HSE06 + SOC gives In0.0625Ga0.9375N/In0.1875Ga0.8125N on ZnO(0001) (remark: this method failed a lab check: barrier for holes) a ΔEv (In0.0625Ga0.9375N relative to In0.1875Ga0.8125N) of -0.189 eV. r²SCAN+rVV10 with HSE06 band edges gives Pm-3m CsPbCl3(110) on Cmc21 BaMgF4(010) a ΔEv (CsPbCl3 relative to BaMgF4) of 5.24 eV and a ΔEc (CsPbCl3 relative to BaMgF4) of -2.68 eV. r²SCAN+rVV10 gives the pyrochlore Ca2Ta2O7(110)/pyrochlore La2Zr2O7(110) interface an ideal work of separation (W_sep) of 3.06 J m-2, a closest atomic contact across the interface of 1.97 angstrom and an interface dipole of 1.32 eV. r²SCAN with HSE06 band edges gives Ga2AsP(001) with a TiN overlayer (remark: this method failed a lab check: a barrier's change between two contacts on one III–V crystal; this method failed a lab check: a barrier's change between two nitrides or other such compounds on Si or Ge) an n-SBH of 1.37 eV and a p-SBH of 0.438 eV. r²SCAN+rVV10 with HSE06 band edges predicts that the orthorhombic NiSi(001)/anti-Ruddlesden-Popper Ca4P2O(001) interface (remark: this method failed a lab check: a barrier's change between two metals on one substrate) has an n-SBH of 0.365 eV and a p-SBH of 1.67 eV. r²SCAN+rVV10 with HSE06 band edges predicts that cubic BeS(110) with a tetragonal SnO2(110) overlayer has a ΔEv (SnO2 relative to BeS) of -1.82 eV and a ΔEc (SnO2 relative to BeS) of -3.05 eV. r²SCAN+rVV10 gives the fcc Pt(111)/A15 Nb3Au(111) interface an ideal work of separation (W_sep) of 5.26 J m-2, a closest atomic contact across the interface of 2.54 angstrom and a CPD of 1.87 eV. r²SCAN+rVV10 with HSE06 band edges predicts that 1L ZrS2 supported on ZrN(100) (remark: this method failed a lab check: a barrier's change between two contacts, against spectra) has an n-SBH of 0.301 eV and a p-SBH of 1.69 eV. r²SCAN+rVV10 gives Fm-3m Pt(111) on R-3 BaSnF6(11-20) a closest atomic contact across the interface of 2.50 angstrom and an interface dipole of 0.366 eV. r²SCAN+rVV10 gives the 1T-PdTe2(0001)/cubic TiN(100) interface an ideal work of separation (W_sep) of 0.987 J m-2, a closest atomic contact across the interface of 2.90 angstrom and a CPD of 2.06 eV. r²SCAN+rVV10 predicts that tetragonal Cu2BeGeSe4 [I-42m] has a V/N of 20.1 A^3/atom. r²SCAN+rVV10 with HSE06 band edges predicts that P-421c Pd4S(100) on Pbam Ca2SnO4(010) (remark: this method failed a lab check: a barrier's change between two metals on one substrate) has an n-SBH of 1.27 eV and a p-SBH of 3.21 eV. HSE06 + SOC gives the interface of Al0.6875Ga0.3125As0.4375Sb0.5625 with In0.5Ga0.5As0.3125Sb0.6875 (substrate: In0.75Al0.25As(001)) a ΔEc (In0.5Ga0.5As0.3125Sb0.6875 relative to Al0.6875Ga0.3125As0.4375Sb0.5625) of -0.620 eV, a ΔEv (Al0.6875Ga0.3125As0.4375Sb0.5625 relative to In0.5Ga0.5As0.3125Sb0.6875) of -0.562 eV, a calculated Eg(Al0.6875Ga0.3125As0.4375Sb0.5625) of 1.44 eV and a calculated Eg(In0.5Ga0.5As0.3125Sb0.6875) of 0.260 eV. r²SCAN+rVV10 gives LiF(001) (rock salt type) with an Ag(111) overlayer (remark: this method failed a lab check: a work of adhesion's change between two substrates) a separation work of 0.370 J m-2, a min(W_sep, 2γ_metal) of 0.366 J m-2 and a contact angle of 135 deg. r²SCAN+rVV10 predicts that the cubic YH2(110)/cubic SrTiO3(100) interface has a closest atomic contact across the interface of 2.08 angstrom and an interface dipole of -2.25 eV. r²SCAN+rVV10 gives the monoclinic Y2GeO5(10-1)/olivine-type Ca2GeO4(101) interface an ideal work of separation (W_sep) of 1.70 J m-2, a closest atomic contact across the interface of 2.15 angstrom and an interface dipole of 3.30 eV. r²SCAN+rVV10 gives the cubic VN(100)/hexagonal Al5C3N(0001) interface (remark: this method failed a lab check: work of separation) an ideal work of separation (W_sep) of 1.40 J m-2. r²SCAN+rVV10 gives the hexagonal Cd(10-11)/hexagonal Ru7B3(10-10) interface an ideal work of separation (W_sep) of 2.92 J m-2, a closest atomic contact across the interface of 2.47 angstrom and a CPD of -0.645 eV. r²SCAN+rVV10 with HSE06 band edges predicts that orthorhombic RuP2(010) with a cubic SiGe(110) overlayer has a ΔEv (SiGe relative to RuP2) of 0.435 eV and a ΔEc (SiGe relative to RuP2) of 0.397 eV. HSE06 + SOC gives the interface of GaAs with Al0.5Ga0.5As0.9375P0.0625 (substrate: GaAs(001)) a ΔEc (Al0.5Ga0.5As0.9375P0.0625 relative to GaAs) of 0.329 eV, a ΔEv (GaAs relative to Al0.5Ga0.5As0.9375P0.0625) of 0.317 eV, a calculated Eg(GaAs) of 1.30 eV and a calculated Eg(Al0.5Ga0.5As0.9375P0.0625) of 1.95 eV. r²SCAN+rVV10 predicts that Im-3m Mo(110) on P63/mmc Mg(0001) has an ideal work of separation (W_sep) of 2.66 J m-2, a closest atomic contact across the interface of 2.72 angstrom and a CPD of 0.823 eV. r²SCAN+rVV10 gives the orthorhombic Ca3AsN(110)/orthorhombic RuSb2(010) interface an ideal work of separation (W_sep) of 0.940 J m-2, a closest atomic contact across the interface of 2.55 angstrom and an interface dipole of -2.38 eV. r²SCAN+rVV10 predicts that R-3m KSmS2(10-14) on Fd-3m Ge(110) has an ideal work of separation (W_sep) of 0.585 J m-2, a closest atomic contact across the interface of 2.45 angstrom and an interface dipole of -1.52 eV. r²SCAN+rVV10 predicts that the orthorhombic FeB(001)/tetragonal AlInP2(001) [zincblende (100)] interface has a closest atomic contact across the interface of 2.10 angstrom. r²SCAN+rVV10 with HSE06 band edges gives R32 Ni3S2(10-11) on I-42d ZnGeP2(101) (remark: this method failed a lab check: a barrier's change between two metals on one substrate) an n-SBH of 1.25 eV and a p-SBH of 0.621 eV. r²SCAN+rVV10 with HSE06 band edges predicts that the WTeSe/PtSeTe vdW heterojunction has a ΔEc (WTeSe relative to PtSeTe) of -0.161 eV. r²SCAN+rVV10 with HSE06 band edges predicts that cuprite Cu2O(111) with a tetragonal HgI2(001) overlayer has a ΔEv (HgI2 relative to Cu2O) of -0.871 eV and a ΔEc (HgI2 relative to Cu2O) of -1.05 eV. r²SCAN+rVV10 gives Ibam SiSe2(110) on P4mm PbTiO3(100) an ideal work of separation (W_sep) of 0.288 J m-2, a closest atomic contact across the interface of 2.88 angstrom and an interface dipole of -0.320 eV. r²SCAN+rVV10 with HSE06 band edges predicts that orthorhombic LaGaO3(001) with a zinc-blende AlSb(110) overlayer has a ΔEv (AlSb relative to LaGaO3) of 3.16 eV and a ΔEc (AlSb relative to LaGaO3) of -0.785 eV. HSE06 with r²SCAN's spin-orbit shift predicts that the BiOCl/PtTeSe vdW heterojunction has a calculated Eg(PtTeSe) of 1.13 eV and a calculated Eg(BiOCl) of 3.51 eV. r²SCAN+rVV10 predicts that Al-terminated V2AlC(0001) (211 MAX type) with a Sn(100) overlayer has a separation work of 1.73 J m-2, a min(W_sep, 2γ_metal) of 1.19 J m-2, a contact angle of 0 deg and an interfacial distance of 2.56 angstrom. r²SCAN+rVV10 gives the orthorhombic HfGeTe4(010)/cubic Si(110) interface an ideal work of separation (W_sep) of 0.830 J m-2, a closest atomic contact across the interface of 2.65 angstrom and an interface dipole of -0.762 eV.